amorphous InGaZnO_x (In/Ga/Zn molar ratio 2/3/1), O atom (bonded to 1 In and 2 Ga at 1.86 to 2.24 Å), pristine structure from quench run 6 | r2SCAN meta-GGA (remark: such values missed their lab check; a learned potential made the glass; the sign means little, as η is near 1) | ¹⁷O NMR quadrupolar coupling parameter C_Q 6.32 MHz | η (EFG) 0.94
a-Ga2O3, O atom (bonded to 4 Ga at 1.85 to 2.16 Å), pristine structure from quench run 5 | r2SCAN meta-GGA (remark: such values missed their lab check; a learned potential made the glass; the sign means little, as η is near 1) | ¹⁷O NMR quadrupolar coupling parameter C_Q 2.32 MHz | η (EFG) 0.99
amorphous GaZnO_x (Ga/Zn = 2/1), O atom (bonded to 3 Ga at 1.86 to 1.89 Å), pristine structure from quench run 7 | r2SCAN meta-GGA (remark: such values missed their lab check; a learned potential made the glass) | ¹⁷O NMR quadrupolar coupling parameter C_Q 5.88 MHz | η (EFG) 0.19
amorphous InGaZnO_x (In/Ga/Zn molar ratio 3/2/1), O atom (bonded to 1 In and 2 Ga; 2.75 Å from the defect) at an O vacancy holding one H (charge +1; as H on metal; the missing O was bonded to 2 In and 2 Ga; nearest metals Ga at 1.8 Å, Ga at 2.1 Å, In at 2.5 Å, In at 2.6 Å and In at 3.6 Å) | r2SCAN meta-GGA (remark: such values missed their lab check; a learned potential made the glass) | ¹⁷O NMR quadrupolar coupling parameter C_Q 3.99 MHz | η (EFG) 0.70
amorphous GaZnO_x (Ga/Zn = 1/5), O atom (bonded to 1 Ga and 3 Zn; 2.82 Å from the defect) at an O vacancy (charge +2; the missing O was bonded to 1 Ga and 2 Zn; nearest metals Zn at 2.0 Å, Zn at 2.7 Å, Ga at 2.7 Å, Zn at 2.8 Å and Zn at 3.0 Å) | LAK on r²SCAN geometries (remark: such values missed their lab check; a learned potential made the glass; includes a lasting rearrangement of the glass) | ¹⁷O NMR quadrupolar coupling parameter C_Q -3.28 MHz
amorphous GaZnO_x (Ga/Zn = 1/1), O atom (neighbours Zn at 1.88 Å (which has 4 O), Ga at 1.88 Å (4 O), Zn at 2.07 Å (3 O), Zn at 2.25 Å (4 O); 2.67 Å from the defect) at interstitial H (charge -1; as H on metal; nearest metals Zn at 1.6 Å, Zn at 1.8 Å, Ga at 2.9 Å, Zn at 3.2 Å and Zn at 3.3 Å) | LAK on r²SCAN geometries (remark: such values missed their lab check; a learned potential made the glass; usually not the lowest form at this charge; the sign means little, as η is near 1) | ¹⁷O NMR quadrupolar coupling parameter C_Q -3.80 MHz | η (EFG) 0.99
amorphous InZnO_x (In/Zn = 1/2), O atom (bonded to 1 In and 3 Zn at 1.92 to 2.22 Å), pristine structure from quench run 5 | HSE06 on r²SCAN geometries (remark: such values missed their lab check; a learned potential made the glass) | ¹⁷O NMR quadrupolar coupling parameter C_Q 0.89 MHz
amorphous GaZnO_x (Ga/Zn = 1/2), O atom (neighbours Ga at 1.84 Å (which has 4 O), Zn at 1.91 Å (3 O), Zn at 1.92 Å (4 O); 3.41 Å from the defect) at an O vacancy (charge +2; the missing O was bonded to 1 Ga and 3 Zn; nearest metals Zn at 2.3 Å, Zn at 2.8 Å, Zn at 3.3 Å, Zn at 3.3 Å and Zn at 3.6 Å) | r2SCAN meta-GGA (remark: such values missed their lab check; a learned potential made the glass; includes a lasting rearrangement of the glass) | ¹⁷O NMR quadrupolar coupling parameter C_Q 5.19 MHz | η (EFG) 0.29
amorphous InGaZnO_x (In/Ga/Zn molar ratio 2/1/3), O atom (bonded to 1 In, 1 Ga and 2 Zn; 3.22 Å from the defect) at an O vacancy (charge 0; the missing O was bonded to 2 In and 1 Zn; nearest metals Zn at 1.3 Å, In at 2.1 Å, In at 2.2 Å, Ga at 2.9 Å and Ga at 3.0 Å) | r2SCAN meta-GGA (remark: such values missed their lab check; a learned potential made the glass) | ¹⁷O NMR quadrupolar coupling parameter C_Q 2.04 MHz | η (EFG) 0.23
amorphous InZnO_x (In/Zn = 2/1), O atom (bonded to 2 In and 1 Zn at 1.93 to 2.22 Å), pristine structure from quench run 4 | HSE06 on r²SCAN geometries (remark: such values missed their lab check; a learned potential made the glass) | ¹⁷O NMR quadrupolar coupling parameter C_Q 4.24 MHz
amorphous InGaZnO_x (In/Ga/Zn molar ratio 1/1/2), O atom (bonded to 2 Ga and 2 Zn; 3.74 Å from the defect) at interstitial H (charge -1; as a hydroxyl; nearest metals Ga at 2.3 Å, Zn at 2.4 Å, In at 3.0 Å, Ga at 3.1 Å and In at 3.1 Å) | HSE06 on r²SCAN geometries (remark: such values missed their lab check; a learned potential made the glass; it may ionize in a larger cell; metals trap two of the electrons, and in HSE06 such forms are almost never as stable as charge +1) | ¹⁷O NMR quadrupolar coupling parameter C_Q 3.36 MHz
amorphous In-Ga-Zn oxide (In:Ga:Zn = 1:3:6), O atom (bonded to 1 Ga and 2 Zn; 3.33 Å from the defect) at an O vacancy (charge 0; the missing O was bonded to 1 Ga and 3 Zn; nearest metals Ga at 1.6 Å, Zn at 1.7 Å, Zn at 1.8 Å, Zn at 2.7 Å and Zn at 3.0 Å) | LAK on r²SCAN geometries (remark: such values missed their lab check; a learned potential made the glass) | ¹⁷O NMR quadrupolar coupling parameter C_Q 4.93 MHz
amorphous InGaZnO_x (In/Ga/Zn molar ratio 2/1/1), O atom (bonded to 1 In, 1 Ga and 1 Zn; 3.40 Å from the defect) at an O vacancy holding one H (charge -1; as H on metal; the missing O was bonded to 1 Ga and 2 Zn; nearest metals Zn at 1.6 Å, Ga at 1.6 Å, Zn at 2.6 Å, Zn at 2.7 Å and Zn at 3.4 Å) | r2SCAN meta-GGA (remark: such values missed their lab check; a learned potential made the glass; it may ionize in a larger cell; metals trap two of the electrons, and in HSE06 such forms are almost never as stable as charge +1) | ¹⁷O NMR quadrupolar coupling parameter C_Q -3.16 MHz | η (EFG) 0.40
amorphous InZnO_x (In/Zn = 5/1), O atom (bonded to 3 In and 1 Zn; to 4 In without the defect; 2.80 Å from the defect) at an O vacancy holding one H (charge +1; as H on metal; the missing O was bonded to 1 In and 2 Zn; nearest metals Zn at 1.8 Å, Zn at 1.9 Å, In at 2.0 Å, In at 3.2 Å and In at 3.7 Å) | LAK on r²SCAN geometries (remark: such values missed their lab check; a learned potential made the glass) | ¹⁷O NMR quadrupolar coupling parameter C_Q -2.73 MHz
amorphous InGaO_x (In/Ga = 1/5), O atom (bonded to 3 Ga at 1.84 to 2.02 Å), pristine structure from quench run 3 | HSE06 on r²SCAN geometries (remark: such values missed their lab check; a learned potential made the glass) | ¹⁷O NMR quadrupolar coupling parameter C_Q 4.04 MHz
amorphous GaZnO_x (Ga/Zn = 5/1), O atom (bonded to 3 Ga; 3.17 Å from the defect) (the lower in coupling of 2 such) at an O vacancy (charge +2; the missing O was bonded to 3 Ga; nearest metals Ga at 1.9 Å, Ga at 2.8 Å, Ga at 2.9 Å, Ga at 3.1 Å and Ga at 3.6 Å) | r2SCAN meta-GGA (remark: such values missed their lab check; a learned potential made the glass; includes a lasting rearrangement of the glass) | ¹⁷O NMR quadrupolar coupling parameter C_Q 4.50 MHz | η (EFG) 0.12